Q: What does r2SCAN give for Hf2Pt2GaBi (1 1 0) [I-42d] (film 8.9 angstroms in thickness)?
A: The average nearest-neighbor distance ⟨dNN⟩ is 2.626 Å, the slab thickness between the outermost nuclei is 7.481 Å and the smallest interatomic separation is 2.582 Å.